Simulation summary

Compound  System  Theory  Remark  Log10 of the net rate per site in s⁻¹, ignoring competing reactions (150 °C)  Log10 of the net rate per site in s⁻¹, ignoring competing reactions (250 °C)  Log10 of the net rate per site in s⁻¹, ignoring competing reactions (350 °C)  Log10 of the net rate per site in s⁻¹, ignoring competing reactions (450 °C)
a-SiO2 with chemisorbed Ru(CO)3(tmm·H) (OH: 4.1 nm⁻², bound through O, formed from Ru(tmm)(CO)3 + O-H*)  reaction Ru(CO)3(tmm·H)* + H2 → RuH(CO)3* + tmm·H2, A = 1.45 nm², P = 10 Pa  transition-state theory on optB88-vdW//r2SCAN+rVV10  not checked against measurements; one patch of a glass that a learned potential made; the slab has a lower form  -10.5  -7.8  -6.0  -4.7